First-principles data

HSE03 predicts that cubic RuTe2 has a calculated minimum vertical band gap of 0.767 eV.
B3LYP predicts that HgSiNAs (P3m1, no. 156) has a calculated minimum vertical band gap of 0.774 eV.
r2SCAN+rVV10 predicts that SnSSe (P-3m1) (+1.5% biaxial strain in the (0001) plane) has a calculated minimum vertical band gap of 1.172 eV.
HSE06@PBE predicts that BaO6BrCl (Cc, no. 9) has a calculated minimum vertical band gap of 5.786 eV.
GW (G₀W₀@PBE) gives ZrMoO5 (Pm, no. 6) a calculated minimum vertical band gap of 2.396 eV.
HSE06 predicts that ScGa2AlO6 (Cm, no. 8) has a calculated minimum vertical band gap of 4.479 eV.
BLYP predicts that a 2D form of Sc2Se2Te has a calculated minimum vertical band gap of 1.105 eV.
PBE0 predicts that KScBr4 (Cmmm, no. 65) (+1.5% shear strain between [001] and [100]) has a calculated minimum vertical band gap of 4.524 eV.
HSE06 gives ScGa2In3N6 (Cm) a calculated minimum vertical band gap of 1.927 eV.
HSE06@PBE gives α-GeTe (R3m, no. 160) (+0.75% biaxial strain in the (0001) plane) a calculated minimum vertical band gap of 0.754 eV.
PBEsol gives CaCN2 (R-3m) a calculated minimum vertical band gap of 4.296 eV.
PBE0@PBE predicts that Ga4AlAs5 (Cm, no. 8) has a calculated minimum vertical band gap of 1.675 eV. Measurements on Al0.2Ga0.8As (alloy, F-43m) find a band gap of 1.7 eV (film, host layers of quantum well solar cell).